First-principles data

Ca2C3 in Pnnm; DFT-HSE06; calculated energy band gap: 2.33 eV
Sr2Co4CuSb3 in P-4m2; DFT-PBEsol; ΔH_f: -0.24 eV per atom
Ti3Mo3C4 in P3m1; WC; density of states N(E) averaged over approximately E_F ± 0.2 eV: 0.731 states/eV per atom
Li2PtH6 in Fm-3m; DD-RSH-CAM; calculated smallest direct gap: 6.385 eV